r2SCAN with HSE06 band edges gives substitutional N in diamond (carbon) (remark: this method missed its lab check) a highest stable charge state of 1 e and a lowest stable charge state q of -1 e. HSE06 predicts that C substituting for O in hafnium dioxide (HfO2) (space group P42/nmc) has a highest stable charge state of 6 e and a lowest stable charge state q of -2 e. HSE06 predicts that Rh substituting for Ga in CuAu-ordered GaAlAs2 (space group P-4m2) (chemically ordered alloy) (remark: a charge may not be stable) has a highest stable charge state of 2 e and a lowest stable charge state q of -2 e. r2SCAN with HSE06 band edges predicts that interstitial As in beta-MoSi2 (space group P6222) (remark: a further charge may be stable; a lower state may be missing; this method missed its lab check) has a highest stable charge state of 0.00 e and a lowest stable charge state q of -1 e. r2SCAN with HSE06 band edges gives Y substituting for Sr in cubic strontium titanium oxide (space group Pm-3m) (remark: a further charge may be stable; this method missed its lab check) a highest stable charge state of 1 e and a lowest stable charge state q of 0.00 e. DD-RSH-CAM gives Si substituting for As in arsenic(III) selenide (As2Se3) (space group C2/m) (4i Wyckoff site, 6 Se neighbours, mean distance 2.68 Å) (remark: this method missed its lab check) a highest stable charge state of 1 e and a lowest stable charge state q of 0.00 e. DD-RSH-CAM gives Ir on Si's site in zinc-blende GeSi (space group F-43m) a highest stable charge state of 1 e and a lowest stable charge state q of -1 e. HSE06 predicts that interstitial Na in hafnium zirconate (HfZrO4) (space group P-1) (chemically ordered alloy) (remark: a lower state may be missing; the carriers may be the host's own; a further charge may be stable; this method missed its lab check) has a highest stable charge state of 1 e and a lowest stable charge state q of 0.00 e. HSE06 gives substitutional Sr in germanium (Ge) (remark: a further charge may be stable; this method missed its lab check) a highest stable charge state of 0.00 e and a lowest stable charge state q of -2 e. DD-RSH-CAM predicts that C on B's site in cubic BAs (space group F-43m) (remark: a further charge may be stable; this method missed its lab check) has a highest stable charge state of 1 e and a lowest stable charge state q of 0.00 e. r2SCAN with HSE06 band edges predicts that interstitial Ta in B-niobia (space group C2/c) (remark: a lower state may be missing; a further charge may be stable; the guest may have taken a host atom's site) has a highest stable charge state of 5 e. HSE06 predicts that the P_S/V_S complex (vacancy on the opposite side of the layer) in free-standing monolayer 2H-MoS2 has a most positive stable charge state of 1 e and a minimum stable defect charge q_min of -1 e. DD-RSH-CAM predicts that interstitial Cu in FeSi-type ruthenium monosilicide (remark: a lower state may be missing; a further charge may be stable; this method missed its lab check) has a highest stable charge state of 1 e and a lowest stable charge state q of 0.00 e. DD-RSH-CAM gives F on Se's site in wurtzite CdSe (space group P63mc) (remark: this method missed its lab check) a highest stable charge state of 1 e and a lowest stable charge state q of 0.00 e. r2SCAN with HSE06 band edges gives Ge substituting for Sn in rutile stannic oxide (space group P42/mnm) a highest stable charge state of 1 e and a lowest stable charge state q of 0.00 e. DD-RSH-CAM gives interstitial Mg in tetragonal perovskite lead titanium oxide (remark: a lower state may be missing; a further charge may be stable; this method missed its lab check) a highest stable charge state of 2 e and a lowest stable charge state q of 0.00 e. DD-RSH-CAM gives substitutional Er in elemental silicon (Si) (remark: this method missed its lab check) a highest stable charge state of 1 e and a lowest stable charge state q of -1 e. HSE06 gives Zn substituting for Al in B3 aluminium phosphide (remark: a further charge may be stable; not checked against measurements) a highest stable charge state of 0.00 e and a lowest stable charge state q of -1 e. r2SCAN+rVV10 with HSE06 band edges predicts that As substituting for Se in orthorhombic germanium monoselenide (remark: this method missed its lab check) has a highest stable charge state of 0.00 e and a lowest stable charge state q of -1 e. DD-RSH-CAM gives Ge substituting for Zr in monoclinic zirconium oxide (remark: the carriers may be the host's own; a charge may not be stable) a highest stable charge state of 2 e. r2SCAN with HSE06 band edges predicts that Zr substituting for Zn in zinc(II) oxide (ZnO) (remark: a further charge may be stable) has a highest stable charge state of 2 e and a lowest stable charge state q of 0.00 e. DD-RSH-CAM predicts that interstitial Cl in hexagonal molybdenum(IV) telluride (remark: a lower state may be missing; this method missed its lab check) has a highest stable charge state of 1 e and a lowest stable charge state q of -1 e. r2SCAN with HSE06 band edges gives interstitial Ru in ScAl7N8 (space group Cm) (chemically ordered alloy) (remark: a lower state may be missing) a highest stable charge state of 3 e and a lowest stable charge state q of -2 e. DD-RSH-CAM gives interstitial N in WO3 (space group P21/c) (remark: a lower state may be missing; a further charge may be stable; this method missed its lab check) a highest stable charge state of 3 e and a lowest stable charge state q of 0.00 e. r2SCAN+rVV10 with HSE06 band edges gives interstitial B in Ge4Se3S (space group P-1) (an ordered alloy) (remark: a lower state may be missing; a charge may not be stable) a highest stable charge state of 3 e. DD-RSH-CAM predicts that Cl substituting for Te in rhombohedral antimony tritelluride (space group R-3m) (at the 3a Wyckoff position with 6 Sb nearest neighbours, average distance 3.17 Å) (remark: this method missed its lab check) has a highest stable charge state of 1 e and a lowest stable charge state q of 0.00 e. DD-RSH-CAM predicts that In substituting for Pb in lead zirconate titanate 50/50 (Pb2ZrTiO6) (space group R3m) (at the 3a Wyckoff position with 9 O nearest neighbours, average distance 2.77 Å) (remark: this method missed its lab check) has a highest stable charge state of 1 e and a lowest stable charge state q of -1 e. r2SCAN with HSE06 band edges gives interstitial H in wurtzite beryllia (space group P63mc) a highest stable charge state of 1 e and a lowest stable charge state q of -1 e. HSE06 gives Fe substituting for Al in aluminium antimonide (AlSb) (remark: this method missed its lab check) a highest stable charge state of 0.00 e and a lowest stable charge state q of -1 e. HSE06 predicts that interstitial Zn in cuprite dicopper oxide (remark: a lower state may be missing; the guest may have taken a host atom's site; a further charge may be stable; this method missed its lab check) has a highest stable charge state of 2 e. HSE06 predicts that Mo substituting for Ga in gallium(III) arsenide (GaAs) has a highest stable charge state of 1 e and a lowest stable charge state q of -1 e. DD-RSH-CAM gives In substituting for Li in rhombohedral LN (space group R3c) (remark: a further charge may be stable) a highest stable charge state of 2 e and a lowest stable charge state q of 0.00 e.